DFT results

According to DFT-r2SCAN, BaLa2MnSe5 [I4/mcm] has a compression modulus of 51 GPa.

At the r²SCAN+U level, FeVO3 [Pna21, No. 33] shows a compression modulus of 201 GPa.

According to DFT-r2SCAN, Si3O6I [C2/m, No. 12] has a density of 2.56 g/cc, a decomposition energy ΔEd (compound minus competing phases) of 42 meV atom⁻¹ and a cohesive energy of 5.91 eV/atom.

According to HSE06, on the structure from r²SCAN, YRuO4 [P21/c, No. 14] has a high-frequency dielectric constant of 7.10.

At the r²SCAN, from the optical spectrum level, Y4AsTe3 [Pm-3m, No. 221] shows a conduction-electron plasma energy of 5.29 eV.

At the DFT-r2SCAN level, Au7InGa3Rh3O14 [P-3, No. 147] shows a rigidity modulus of 50 GPa and an elastic modulus of 137 GPa.

At the DFT-r2SCAN level, ZrTi2 [C2/m, No. 12] shows a cell volume per atom of 19.4 Å³/atom.

At the Boltzmann equation in r²SCAN+rVV10 level, AlSb [F-43m] (temperature: 100) shows a lattice thermal conductivity (κxx + κyy + κzz)/3 at 100 K (r2SCAN, BTE) of 226.29 W m-1 K-1, a lattice contribution to the thermal conductivity along the least conducting axis at 100 K, calculated by solving the BTE with the r²SCAN functional of 226.29 W m-1 K-1, a lattice thermal conductivity anisotropy ratio κ_max/κ_min at 100 K (BTE, r2SCAN) of 1.00, a mean ratio of phonon line width to phonon frequency at 100 K (DFT-BTE, r2SCAN) of 0.04 % and a fractional contribution of intermode tunnelling to κph at T = 100 K from the phonon Boltzmann equation in r2SCAN of 0.48 %.

In the lab, SnSe2 (P-3m1) shows a density of 6.01 g/cm³ (trigonal) and a cohesive energy of 3.03 eV per atom (heats of formation). According to r²SCAN+rVV10, 1T-tin diselenide has a density of 5.82 g/cc, a decomposition energy ΔEd (compound minus competing phases) of -67 meV atom⁻¹ and a cohesive energy of 3.40 eV/atom.

At the phonons alone in r²SCAN, at 300 K level, ScAlSi [Cmcm] (spin-orbit: if heavy) shows a phonon-limited electrical resistivity at 300 K (r2SCAN, including any spin-orbit correction) of 13.12 μΩ cm and an electron mean free path λ at 300 K (r2SCAN, with any SOC correction) of 10.9 nm.

According to DFT-r2SCAN, the (10-10) surface of BeTaN2 [P63mc] has a surface energy σ of 1.32 J m⁻².

At the r²SCAN+rVV10 level, the (0001) facet of bismuth antimonide (BiSb) [R3m, No. 160] shows a surface energy σ of 0.37 J m⁻².